formula; space group; theory; enthalpy of formation [eV per atom]
YRe3B2; P6/mmm; r2SCAN; -0.2
Rb2KAs7; R3, rhombohedral; HSEsol; -0.3